* slab model of the monoclinic ZrO2 (-111) surface (P21/c, free-standing, 8 cation layers), equilibrium in-plane lattice, per-area values based on the as-cut area, adsorbate-free: one-shot HSE06 on r2SCAN+rVV10 orbitals and geometries (remark: not checked against measurements) specific surface energy (mean of both faces) 1.02 J/m2, total energy relative to the bulk m-phase (P21/c) 176.8 meV per cation